Simulation summary

HSE06 predicts that the (100) orthorhombic TiPSe surface (Immm) (d_slab = 10.0 Å) has a work function of 4.92 eV.